formula; system; theory; remark; energy of mixing from SiSSe and SnSSe as such sheets [meV/atom]
ordered Sn₀.₂₅Si₀.₇₅SSe; 2D sheet; r²SCAN; doubtful: the cell and its end members may not have kept one structure; 45.63